Ir<sub>4</sub>Co<sub>5</sub>, (110)-oriented film, t<sub>film</sub> ≈ 11 Å, surface ∥ parent {100}_cubic | DFT-PBEsol | calculated band-gap energy 0.00 eV
Ta<sub>5</sub>CN<sub>4</sub> (P-6m2, no. 187), W-on-Ta substitution (W<sub>Ta</sub>) (site 3 of 3), dopant: W, 5% | r²SCAN+SOC | density of states N(E) averaged over approximately E<sub>F</sub> ± 0.4 eV 0.210 states/eV per atom
ordered Cs<sub>0.5</sub>Rb<sub>0.5</sub>YSe<sub>2</sub> (P-6m2, no. 187) | DFT-PBEsol | formation energy from the elements -1.76 eV atom⁻¹
Ba<sub>3</sub>MnSb<sub>2</sub>O<sub>9</sub> (P-3m1, no. 164), Mo-on-Sb substitution (Mo<sub>Sb</sub>), sublattice concentration 1/4 | PBEsol+DMFT | maximum dynamically screened moment of a d shell in the paramagnetic state 4.773 μB | largest instantaneous d-shell moment m<sub>inst</sub> 4.797 μB